{"compound": "intermetallic RbSr2Ca3", "space_group": "P4/mmm, No. 123", "method": "GGA-PBEsol", "electrical resistivity at 300 K [μΩ·cm]": 22.0}
{"compound": "ScYPtGa", "space_group": "Amm2", "method": "r²SCAN", "electrical resistivity at 300 K [μΩ·cm]": 79.5}
{"compound": "ScHf2N3", "space_group": "P-3m1", "method": "r²SCAN", "electrical resistivity at 300 K [μΩ·cm]": 14.7}
{"compound": "Ba2CaAu", "space_group": "P4/mmm", "method": "GGA-PBEsol", "electrical resistivity at 300 K [μΩ·cm]": 38.4}
{"compound": "intermetallic Zr2W3Al", "space_group": "R-3m, No. 166", "method": "r²SCAN", "electrical resistivity at 300 K [μΩ·cm]": 29.1}
{"compound": "niobium tungsten molybdenum silicide NbWMo2Si8", "space_group": "Pmmm, No. 47", "method": "r²SCAN", "electrical resistivity at 300 K [μΩ·cm]": 25.3}
{"compound": "W3Mo", "space_group": "P4/nmm", "method": "r²SCAN", "electrical resistivity at 300 K [μΩ·cm]": 5.8}
{"compound": "BaAu3Ga2", "space_group": "P6/mmm", "system": "on the lattice of BaPd3Ga2", "method": "r²SCAN", "electrical resistivity at 300 K [μΩ·cm]": 35.5}
{"compound": "barium lanthanum zinc germanide BaLaZn2Ge2", "space_group": "P-3m1, No. 164", "method": "GGA-PBEsol", "electrical resistivity at 300 K [μΩ·cm]": 94.9}
{"compound": "intermetallic TiHf2Ga", "space_group": "P4/mmm, No. 123", "method": "GGA-PBEsol", "electrical resistivity at 300 K [μΩ·cm]": 33.8}
{"compound": "intermetallic PtAg2", "space_group": "Cmcm, No. 63", "method": "r²SCAN", "electrical resistivity at 300 K [μΩ·cm]": 3.4}
{"compound": "lanthanum yttrium tin oxide La2Y2Sn2O", "space_group": "I4/mmm, No. 139", "method": "GGA-PBEsol", "electrical resistivity at 300 K [μΩ·cm]": 109.5}